compound & symmetry & case & lab value & method & result \\
\hline
MgZnO2 & P4/mmm & +2.4% biaxial strain in the (001) plane & - & AM05 & electron effective mass 0.22 m_0 \\
beta-brass (CuZn) & Pm$\bar{3}$m & under biaxial strain of -1% in the (111) plane & unstrained CuZn (Pm-3m): resistivity = 5 μΩ cm; unstrained CuZn (β, Pm-3m): resistivity = 4 μΩ cm (298 K, ordered, approximate, read from composition curve) & DFT-PBEsol & minimum optical phonon frequency ω$_{min}$ at the Γ point (imaginary modes negative) 206.4 cm^-1; basal-plane ρ$_e$-ph at room temperature 4.271 μΩ cm; phonon contribution to the c-axis resistivity at room temperature 4.324 μΩ cm; λ$_{ep}$ 0.311; average distance an electron travels between collisions at room temperature 17.17 nm \\
alpha-Na$_2$MoO$_4$ & - & - & formation enthalpy = -368 kcal/mol (298 K) & RPBE & formation energy per atom -2.02 eV/atom \\
scandium cadmium germanide ScCdGe & P6$_3$mc & - & - & SCAN & density of states N(E) averaged over approximately E$_F$ ± 0.2 eV 0.417 states/eV per atom \\
InCu2Sn & P-6m2 & - & - & DFT-r2SCAN & minimum optical phonon frequency ω$_{min}$ at the Γ point (imaginary modes negative) 113.1 cm^-1 \\
BaHgO2 & R-3m & - & - & GW (G0W0@PBE) & calculated bandgap 4.17 eV \\
GaBP2 & P3m1 & +1% biaxial strain in the (0001) plane & - & DFT (LDA) & calculated direct band gap 0.899 eV \\
cuprite (Cu$_2$O) & - & - & electron mass = 0.99 m_e (cuprite, polaron mass, before polaron correction) & DFT-r2SCAN & electron effective mass 0.92 m_0 \\